Simulation summary

Within the Wannier-Mott model (on r2SCAN's masses and permittivity), Nb3Sb2Se5 (I-43m) is found to have an exciton Bohr radius (Wannier-Mott model) of 22.5 Å and a Wannier–Mott exciton Rydberg energy Ry* of 0.017 eV.
LiAu3O2 (Ibam) was studied in the Wannier-Mott model (on r2SCAN's masses and permittivity), where its exciton Bohr radius (Wannier-Mott model) equals 14.2 Å and its Wannier–Mott exciton Rydberg energy Ry* equals 0.056 eV.
Within the Wannier-Mott model (on r2SCAN's masses and permittivity), SrBi3O4Br3 (I4mm) is found to have an exciton Bohr radius (Wannier-Mott model) of 9.0 Å and a Wannier–Mott exciton Rydberg energy Ry* of 0.141 eV.
CuPt-ordered Ga0.5Al0.5As was studied in the Wannier-Mott model (on r2SCAN's masses and permittivity), where its exciton Bohr radius (Wannier-Mott model) equals 88.4 Å and its Wannier–Mott exciton Rydberg energy Ry* equals 0.008 eV.